r²SCAN run on 3C-SiC (F-43m) with Bi on 3.12% of the C sites (1.5×10²¹ cm⁻³), periodic array of neutral dopants, at the undoped r2SCAN lattice, no spin-orbit coupling (remark: not checked against measurements) finished: number of conduction electrons per impurity atom = 1
harmonic transition-state theory on rev-vdW-DF2 run on reaction Ir(Cp)* → Ir(cyclo[CCHCHCHCH])* + H* on Ir(211) (remark: this method missed its lab check on barriers) finished: log₁₀ of the forward rate constant kf (s⁻¹) at 200 °C = 7.2, log₁₀ of the forward rate constant kf (s⁻¹) at 300 °C = 8.2, log₁₀ of the forward rate constant kf (s⁻¹) at 400 °C = 9.0, 300 °C reverse rate constant per site at unit coverages, log10(k/s⁻¹) = 5.7
rev-vdW-DF2 on r2SCAN+rVV10 geometries run on one Y atom on a free-standing trigonal-prismatic (1H) MoS2 monolayer missing two adjacent S atoms from its upper face (remark: the same calculation in r2SCAN+rVV10 missed its lab check; a site away from the opening is lower) finished: Eb at the lowest-energy site, relative to the free atom (positive = bound) = 5.81 eV, lowest-energy-site energy with respect to an adatom on the pristine monolayer = -3.28 eV
HSE06 on r2SCAN geometries run on amorphous form of In2O3, O atom (bonded to 4 In; 3.11 Å from the defect) at an O vacancy holding one H (charge +1; as H on metal; the missing O was bonded to 4 In; nearest metals In at 2.0 Å, In at 2.5 Å, In at 2.6 Å, In at 3.0 Å and In at 3.7 Å) (remark: such values missed their lab check; a learned potential made the glass; the sign means little, as η is near 1) finished: C_Q (e²qQ/h) of ¹⁷O = -3.30 MHz
transition-state theory on r2SCAN+rVV10 run on SiOCH model surface of methylated a-SiO2 (2.8 Si-CH3/nm², 1.4 OH/nm²), reaction BuCHCH2 → C6H12(CH3)* (in which the surface's Si-C bond parts, with what it took from the surface in brackets; BuCHCH2 = 1-hexene), in-plane cell area 1.45 nm², pressure of the gas 10 Pa (remark: this method missed its lab check on sticking probabilities; one patch of a glass that a learned potential made; the slab may have a lower form; with estimated vibrations) finished: base-10 logarithm of the Arrhenius A factor for reaction from the adsorbed precursor state in s⁻¹ at 250 °C = 11.6, log10 of the forward rate constant from the adsorbed state (s⁻¹) at 250 °C = -22.5
B2GP-PLYP-D3(BJ)//ωB97X-D3(BJ) run on the gas-phase ion-pair formation e⁻ + CH2F2 → CHF2⁺ + H⁻ + e⁻ (remark: not checked against measurements) finished: thermochemical threshold at 0 K = 12.41 eV
ωB97M-V//ωB97X-D3(BJ) run on fragmentation [CF]⁺ → [C]⁺ + F (gas phase) (remark: not checked against measurements) finished: dissociation energy D_0 = 7.95 eV
ωB97M-V//r2SCAN+rVV10 run on clean In0.5Ga0.5As(110) surface, etch step *AsH2 + *AsH → *As + AsH3(g) (AsH3 forming from AsH2 and a neighbouring AsH; once the site has reacted with 3 HF), 1.46 nm^2 surface supercell (remark: not checked against measurements; a higher saddle may lie on the way; the alloy is an ordered stand-in; the initial surface may have a lower form; the saddle covers only a later part of the step; the saddle covers only part of the step) finished: reverse activation barrier relative to the adsorbed products = 0.46 eV
HSE06 run on YIrSn in Pnma, at the r2SCAN equilibrium geometry, lattice constants ordered b < a < c finished: mean Fermi velocity vF = 6.52 ×10⁵ m/s
CCSD(T)//ωB97X-D3(BJ) run on gas-phase dissociative electron attachment e⁻ + NMe2Pr → nPr⁻ + NMe2, parent molecule: N,N-dimethylpropylamine (remark: not checked against measurements) finished: thermochemical threshold at 0 K = 3.35 eV
PBE0-D3(BJ) run on gaseous RhF4 finished: Rh-F bond length (central atom to ligand) = 1.815 Å, net atomic charge of the central Rh (IAO analysis) = 1.78 e, QTAIM charge on the central Rh atom = 1.97 e
HSE06 ΔSCF on r2SCAN+rVV10 geometries run on bare hexagonal La2O3(0001), surface O atom (bonded to 4 La; 1.1 Å below the adsorbate-free surface's top heavy atom) beside reacted acetic acid (split into C2H3O2 (on La) and H (on O)), coverage 0.83 per nm² (remark: its lab check passed, but had no case like this; the substrate's O line converged slowly; other products may be lower; a little less sure, as it converged slowly) finished: O 1s binding energy shift relative to the substrate peak = -0.20 eV
HSE06-D3(BJ)//r2SCAN+rVV10 run on clean Si(001)-2×1, with one C atom just under the site, reaction AsH3(g) → AsH2* + H* (dissociative adsorption) at the two atoms of one dimer (bare Si and bare Si), 2.36 nm² cell (remark: not checked against measurements) finished: E_ads before reaction (negative = bound) = -1.05 eV, ΔE_rxn from the separated reactants to the product = -2.82 eV
scalar-relativistic CCSD(T) run on an isolated pair of neutral Co and Pd atoms, lowest electronic state found, relative to the separate atoms (remark: not checked against measurements) finished: V(r = 0.3 Å) = 7946.2 eV, V(r = 0.35 Å) = 5338.5 eV, V(r = 0.4 Å) = 3704.7 eV, V(r = 0.45 Å) = 2654.1 eV, V(r = 0.5 Å) = 1952.4 eV, V(r = 0.6 Å) = 1029.6 eV
rev-vdW-DF2 run on Ru(C2H4)Cp(CO)2 adsorbed on Ru(10-15) (remark: some starts fell apart, so it may be short-lived) finished: net Bader charge of the adsorbate = -1.53 e, ΔΦ upon adsorption (1 adsorbate per 1.69 nm²) = -0.49 eV, highest adsorbate normal-mode frequency (harmonic approximation) = 3141 cm-1
HSE06 run on monoclinic gallium oxide, Ta_Ga, 4i Wyckoff site, 6 O neighbours, mean distance 2.00 Å (remark: a lower state may be missing; a further charge may be stable) finished: highest thermodynamically stable charge state = 2 e, minimum stable charge state = 0.00 e
scalar-relativistic PBE0 run on free pair of neutral helium and tungsten atoms, energies in the center-of-mass system, collision at zero impact parameter, lowest state found (remark: not checked against measurements) finished: distance of closest approach at 300 eV = 0.4719 Å, distance of closest approach at 1000 eV = 0.2976 Å, distance of closest approach at 3000 eV = 0.1829 Å
r2SCAN ΔSCF on r2SCAN+rVV10 geometries run on a-Al2O3 (7.2 OH/nm²), Si atom (in a molecule with no bond to the surface; bonded to 3 C and Cl) of intact adsorbed SiMe3Cl, coverage = 0.90/nm2 (remark: not checked against measurements; one small patch, and a learned potential made the glass; the surface is metastable, as it has a lower form; at best metastable, as a reacted form is lower) finished: Si 2p3/2 binding energy shift relative to Si bonded to 3 C and one Cl in gas-phase SiMe3Cl = -0.79 eV, initial-state part of the Si 2p3/2 shift (relative to Si bonded to 3 C and Cl in gaseous SiMe3Cl) = 0.03 eV, final-state (screening) part of the Si 2p3/2 shift (relative to Si bonded to 3 C and Cl in gaseous SiMe3Cl) = -0.82 eV
r²SCAN run on tungsten in Pm-3n, one fluorine atom captured by a single vacancy, the lowest of the inequivalent W sites, F next to 3 W, including the vacancy's formation, F taken from HF with release of H2 (remark: not checked against measurements) finished: solution energy E_sol excluding zero-point energy = 5.26 eV, dissolution energy including zero-point vibrational energy = 5.20 eV
r²SCAN run on polar o-phase of ZrO2 (Pca2_1) with Si substituting 6.25% of the cations and 1.56% of the O sites left vacant without charge compensation, stress-free boundary conditions, one quasirandom Zr30Si2O63 simulation cell, whole-cell polarization switching that swaps polar and spacer layers (remark: not checked against measurements) finished: barrier height for polarization switching = 30.1 meV per formula unit, energy difference between the reversed and initial states at fixed dopant positions = 23.9 meV per formula unit, c-axis spontaneous polarization, half the polarization change on switching = 39.7 μC cm⁻²
rev-vdW-DF2//r2SCAN+rVV10 run on a-HfO2 (6.7 OH/nm²), reaction O-H* + PH3 → O-PH2* + H2, simulation cell cross-section 1.19 nm² (remark: r2SCAN+rVV10 missed its lab check on barriers; a lower path may exist; one patch of a glass that a learned potential made) finished: barrier height measured from the adsorbed state = 2.38 eV, transition-state energy relative to the separated reactants = 1.88 eV
ωB97M-V//ωB97X-D3(BJ) run on gaseous NiCl2, name: nickel dichloride finished: Ni(3d) character of the attached electron's orbital at the anion's equilibrium geometry = 88 %, Cl(3p) character of the attached electron's orbital at the anion's equilibrium geometry = 11 %, root-mean-square orbital radius r_rms of the excess electron (relaxed anion) = 1.1 Å
PBEsol on rescaled r2SCAN geometries run on MoSi2 in I4/mmm, free-standing 0.8 nm diameter [100] nanowire, 12 atoms per repeat, as Mo4Si8, 300 K, current along the wire (remark: not checked against measurements) finished: ballistic-limit conductance (chemical potential shift Δμ = -0.2 eV) = 4.26 G₀, ballistic-limit conductance (chemical potential shift Δμ = -0.1 eV) = 3.50 G₀, ballistic-limit conductance (chemical potential shift Δμ = +0.1 eV) = 3.24 G₀, ballistic-limit conductance (chemical potential shift Δμ = +0.2 eV) = 3.91 G₀
r²SCAN run on hafnium in P63/mmc, indium on a hafnium site at an I2-type (0001) stacking fault (remark: not checked against measurements) finished: E_seg at the site nearest the fault plane, negative for binding = -0.394 eV
r2SCAN-D4//ωB97X-D3(BJ) run on the gas-phase ligand exchange MoO2I2 + SiH(CH3)3 → MoH(O)2I + SiI(CH3)3 (remark: not checked against measurements) finished: enthalpy of activation at 298 K (singlet pathway, from separated reactants) = 83.1 kJ mol⁻¹
rev-vdW-DF2 run on decomposition of surface-bound CHOH to surface-bound CH and OH on silicon-terminated NiSi2(111) (remark: not checked against measurements) finished: energy change of the surface reaction, each species adsorbed on its own = -1.20 eV
transition-state theory on ωB97M-V//r2SCAN+rVV10 run on Si(110) slab with one H adsorbed on each Si atom of the top layer, reaction AsH3 → AsH2* + H* (opening one of the surface's Si-Si bonds), in-plane cell area 1.25 nm², pressure of the gas 10 Pa (remark: r2SCAN+rVV10 missed its lab check on sticking probabilities; with estimated vibrations) finished: log10 of the forward rate constant from the adsorbed state (s⁻¹) at 250 °C = -10.3
PBEsol ΔSCF on r2SCAN+rVV10 geometries run on gaseous trimethyl(methylcyclopentadienyl)platinum (Pt(MeCp)Me3), C atom (bonded to 3 H and Pt; one of 3 alike), molecule in vacuo (remark: its lab check passed, but lacked some of these elements) finished: C 1s core-electron binding energy (CEBE) relative to vacuum after calibration to a single measured line = 289.38 eV, C 1s XPS peak shift in binding energy, referenced to C with 4 bonded H neighbours in CH4 vapour = -1.46 eV
r²SCAN run on melt-quenched amorphous InGaZnO4 (quench rate 3 K/ps), Zn atom (bonded to 4 O; 2.54 Å from the defect) at interstitial H (charge -1; as a hydroxyl; nearest metals Ga at 2.5 Å, Zn at 2.5 Å, In at 2.6 Å, In at 2.6 Å and Zn at 3.3 Å) (remark: such values missed their lab check; a learned potential made the glass; it may ionize in a larger cell; metals trap two of the electrons, and in HSE06 such forms are almost never as stable as charge +1) finished: ⁶⁷Zn quadrupole coupling constant (C_Q) = 25.7 MHz, EFG asymmetry parameter η = 0.03
r2SCAN+rVV10 run on bare, unpassivated (001) surface of the C54 polymorph of TiSi2, surface Ti atom (bonded to H and 7 Si, and to N and Si of the adsorbate; 0.1 Å above the adsorbate-free surface's top heavy atom) beside reacted trisilylamine (split into H8NSi3 (on Si and Ti) and H (on Si and Ti)), coverage = 0.64/nm2 (remark: the thin slab distorts; the surface is metastable, as it has a lower form; other products may be lower) finished: Ti-H bond distance = 2.04 Å, length of the shortest titanium–silicon bond = 2.59 Å, largest bonded Ti–Si distance = 2.92 Å, titanium–nitrogen bond distance to the adsorbate = 2.44 Å, titanium–silicon bond distance to the adsorbate = 2.82 Å
LDA run on wurtzite-structure GaN with 16.7% of its cation sites occupied by Sc, zero stress, one Ga40Sc8N48 special quasirandom structure (SQS), single-domain (remark: not checked against measurements) finished: 33 component of the piezoelectric stress tensor e = 1.24 C m⁻², 31 component of the piezoelectric stress tensor e = -0.52 C m⁻², 15 component of the piezoelectric stress tensor e = -0.31 C m⁻², substrate-clamped piezoelectric coefficient (e31,f) = -1.00 C m⁻²
ωB97M-V/C-PCM//B3LYP-D4 run on the aqueous cleavage of the B-F bond of [B(OH)3-F]⁻ by water (helped by HF), 3 further explicit waters, etchant at 1 mol/L, dissociative path (remark: this method missed its lab check) finished: ΔG of the product complex vs. separated reactants (25 °C) = 23.3 kJ mol⁻¹